cubic Laves phase LaPt$_{2}$ by DFT-PBEsol -> electron-phonon coupling strength λ 0.202, average distance an electron travels between collisions at room temperature 9.592 nm